Compound  Functional  Remark  Harmonic free energy of adsorption at 10 Pa (200 °C) [eV]  Harmonic free energy of adsorption at 10 Pa (300 °C) [eV]  Harmonic free energy of adsorption at 10 Pa (400 °C) [eV]
AlCl2I adsorbed on Al-terminated Al3Ta(110)  rev-vdW-DF2  this method missed its lab check on binding energies  -1.09  -0.82  -0.55
SiHCl3 adsorbed on the Mo(321) surface  r2SCAN+rVV10//rev-vdW-DF2  the same calculation in rev-vdW-DF2 missed its lab check on binding energies; some starts fell apart, so it may be short-lived  0.19  0.43  0.66
SiF2 on Si-terminated tetragonal WSi2(112)  rev-vdW-DF2  this method missed its lab check on binding energies  -0.53  -0.27  -0.02
SiFI3 adsorbed on Si-terminated NiSi2(111)  optB88-vdW//rev-vdW-DF2  the same calculation in rev-vdW-DF2 missed its lab check on binding energies  0.55  0.81  1.08
NO adsorbed on the W(110) surface  optB88-vdW//rev-vdW-DF2  the same calculation in rev-vdW-DF2 missed its lab check on binding energies; some starts fell apart, so it may be short-lived  -2.48  -2.23  -1.97
BH2N(C(CH3)(NCH3))(CH3) adsorbed on the Co(0001) surface  rev-vdW-DF2  this method missed its lab check on binding energies  -0.85  -0.53  -0.21
TaBr4 on N-terminated ε-TaN(10-11)  r2SCAN+rVV10//rev-vdW-DF2  the same calculation in rev-vdW-DF2 missed its lab check on binding energies; some starts fell apart, so it may be short-lived  -4.23  -3.93  -3.64
CO2 adsorbed on Al-terminated θ-CuAl2(001)  rev-vdW-DF2  this method missed its lab check on binding energies  -0.24  0.01  0.26
CH2CO adsorbed on Rh(211)  rev-vdW-DF2  this method missed its lab check on binding energies  -0.73  -0.44  -0.17
AlH3 adsorbed on the Ni(111) surface  r2SCAN+rVV10//rev-vdW-DF2  the same calculation in rev-vdW-DF2 missed its lab check on binding energies  -1.60  -1.36  -1.12
CH3C(CH2)OH adsorbed on the Ru(10-15) surface  optB88-vdW//rev-vdW-DF2  the same calculation in rev-vdW-DF2 missed its lab check on binding energies  -0.60  -0.33  -0.06
SiCl3N(CH3)2 adsorbed on CsCl-type RuSi(110) with Ru/Si termination  rev-vdW-DF2  this method missed its lab check on binding energies  0.61  0.87  1.14
CHCCCH adsorbate on IrSi(011) with Si termination, indexed with axes b < a < c  rev-vdW-DF2  this method missed its lab check on binding energies  -1.64  -1.35  -1.06
atomic Cl adsorbate/Al3Sc(111) (mixed Al/Sc termination)  optB88-vdW//rev-vdW-DF2  the same calculation in rev-vdW-DF2 missed its lab check on binding energies  -3.05  -2.85  -2.65
HN(CH3)2 adsorbed on Si/Ti-terminated C54-TiSi2(131) (axes a < b < c)  optB88-vdW//rev-vdW-DF2  the same calculation in rev-vdW-DF2 missed its lab check on binding energies  -0.48  -0.23  0.01
CH3NH2/Al3Ti(110) (Al-terminated)  r2SCAN+rVV10//rev-vdW-DF2  the same calculation in rev-vdW-DF2 missed its lab check on binding energies  0.10  0.34  0.58
HCl/Mo5Si3(110) (Si-terminated)  optB88-vdW//rev-vdW-DF2  the same calculation in rev-vdW-DF2 missed its lab check on binding energies  0.67  0.86  1.05
atomic I adsorbed on Sc/Si-terminated ScSi(010) (axes c < a < b)  optB88-vdW//rev-vdW-DF2  the same calculation in rev-vdW-DF2 missed its lab check on binding energies; the program warned about an electronic state  -2.93  -2.73  -2.53
(CH3)2NNH2 adsorbed on the N/Ti-terminated TiN(100) surface  rev-vdW-DF2  this method missed its lab check on binding energies  0.23  0.50  0.77
AlH2Cp adsorbed on Al/Ir-terminated IrAl(110)  RPBE//rev-vdW-DF2  the same calculation in rev-vdW-DF2 missed its lab check on binding energies; a bond is so stretched that an adsorbate may be little more than its pieces  -1.04  -0.73  -0.42
Si-terminated MoSi2(10-11) slab (hexagonal bulk structure) with MoO2Br2 adsorbed  rev-vdW-DF2  this method missed its lab check on binding energies  -1.95  -1.66  -1.37
surface-bound HBr on (210)-oriented TiSi (silicon termination, axial lengths b < c < a)  rev-vdW-DF2  this method missed its lab check on binding energies  0.52  0.73  0.94
MoF6/Mo3Si(110) (Si-terminated)  r2SCAN+rVV10//rev-vdW-DF2  the same calculation in rev-vdW-DF2 missed its lab check on binding energies  -1.45  -1.22  -1.00
SiI3CH2CHCH2/CoSi2(111) (Si-terminated)  rev-vdW-DF2  this method missed its lab check on binding energies  0.64  0.97  1.29